DFT results

Compound	Space group	System	Method	Result
rhombohedral La₂SbSe	R3̄m	-	vdW-DF3-opt1	electronic DOS in a window of about ±0.2 eV centered on the Fermi energy 0.442 states/eV per atom; average v_F 5.660 10⁵ m/s
rhombohedral BaSeSO₆	R3	(0001) in-plane biaxial strain of +1.6%, no out-of-plane cell relaxation	rVV10	strain-induced change in total energy 1.337 meV/atom; mean in-plane stress (negative in compression) 0.522 GPa
Ba2Y2O5	C2/m	-	r²SCAN+D3(BJ)-ATM	ΔH_f -3.40 eV per atom
rhombohedral La₂Rh₃Au	R3̄m	-	mBEEF	volume per atom 19.0 Å³/atom